Calculated properties

According to r²SCAN+rVV10, Ge2TeSe6 in C2/m (+1.6% biaxial strain parallel to (010)) has a longest distance from Te to its first shell of neighbours of 2.805 Å and a strain normal to the (010) plane of -0.678 %. According to DFT-PBEsol, Zn6SSe2Te3 in Pm (-1.5% biaxial strain parallel to (001)) has a longest distance from Te to its first shell of neighbours of 2.615 Å and a strain normal to the (001) plane of 0.987 %. At the hybrid DFT (HSE06) level, MgHg2Zn3Te6 in Pmm2 shows a longest distance from Te to its first shell of neighbours of 2.824 Å. At the HSE06+D3 level, β-tellurium dioxide in Pbca (at 8 GPa) shows a longest distance from Te to its first shell of neighbours of 2.111 Å and a change in volume of -15.43 %. At the r²SCAN+rVV10 level, SnGeSTe in Pm (-1.5% uniaxial strain along [010]) shows a longest distance from Te to its first shell of neighbours of 2.906 Å and a mean transverse strain of 0.621 %. At the HSE06+D3 level, In2Te3 (indium(III) telluride) in Cmc21 (+1% biaxial strain parallel to (001)) shows a longest distance from Te to its first shell of neighbours of 3.081 Å. According to HSE06+D3, As4Te3S3 in Cm (+2.4% biaxial strain parallel to (001)) has a longest distance from Te to its first shell of neighbours of 3.067 Å and a strain normal to the (001) plane of -1.584 %. At the DFT (r2SCAN) level, Cu2CdSnSeTe3 in Cm (-2% uniaxial strain along [100]) shows a longest distance from Te to its first shell of neighbours of 2.827 Å and a mean transverse strain of 0.618 %. According to r²SCAN+D3(BJ), GaSb3S3Te3 in Pm (uniaxial [010] strain of -1.5%) has a longest distance from Te to its first shell of neighbours of 3.475 Å and a mean transverse strain of 0.513 %. At the DFT (r2SCAN) level, In5Te6 in C2/m (-3% biaxial strain parallel to (010)) shows a longest distance from Te to its first shell of neighbours of 3.135 Å and a strain normal to the (010) plane of 2.594 %. At the hybrid DFT (HSE06) level, Rb2CuAgHfTe4 in C222 (at 3 GPa) shows a longest distance from Te to its first shell of neighbours of 2.777 Å and a change in volume of -10.82 %. According to r²SCAN+D3(BJ), W4Se5Te3 in Cm (+3.6% uniaxial strain along [010]) has a longest distance from Te to its first shell of neighbours of 2.730 Å and a mean transverse strain of -0.702 %.